Calculated properties

At the r2SCAN ΔSCF on r2SCAN+rVV10 geometries level, a C atom (in C2H6Ga; bonded to 3 H and Ga; one of 2 alike) of the adsorbed product of the step O-H* + GaMe3 → O-GaMe2* + CH4 on hydroxylated wurtzite ZnO(0001) surface with 5.6 OH per nm² in bridge sites (adsorbed at an areal density of 0.92/nm²) (remark: its lab check passed, but had no case like this; the slab has an unscreened polarization field; the slab's own field lowers the top's lines by roughly 0.2 eV against the substrate's; the product may have lower forms) shows a core-level C 1s binding energy (from the vacuum level of the adsorbate-free surface, calibrated to one measured line) of 286.99 eV.
At the r2SCAN ΔSCF on r2SCAN+rVV10 geometries level, a C atom (in C4H11NSi; bonded to 3 H and Si; one of 2 alike) of the adsorbed product of the step O-SiMe2(NMe2)* + H → O-SiMe2(NMeCH2)* + H2 (earlier: SiMe2(NMe2)2 binds at O-H and loses NMe2 as HNMe2) on low-cristobalite SiO<sub>2</sub> (101) facet terminated by single silanols at 4.9/nm² (adsorbed at an areal density of 0.61/nm²) (remark: its lab check passed, but had no case like this; the product may have lower forms) shows a core-level C 1s binding energy (from the vacuum level of the adsorbate-free surface, calibrated to one measured line) of 289.95 eV.